Computed values

orthorhombic Zn2InOF5 (Pmn21) by G₀W₀@r2SCAN -> G₀W₀ onset energy for fast impact ionization by hot electrons 14.4 eV, computed G₀W₀ bandgap E_g entering the impact ionisation rates 5.31 eV, onset energy of fast impact ionization for holes (G0W0) 12.7 eV, G0W0 quasiparticle lifetime of electrons 15 eV above the conduction band minimum 7.71 fs
triclinic SrWSiN4 (P1) by DFT (r2SCAN) -> bulk modulus B_0 87 GPa